DFT (r2SCAN) predicts that K2PbSnAs2 [P3m1] has a lowest optical phonon frequency at Γ (imaginary shown as negative) of 33.17 cm⁻¹.
WC predicts that MgAg2SiS4 [I-4] has an electron band mass of 0.21 mₑ.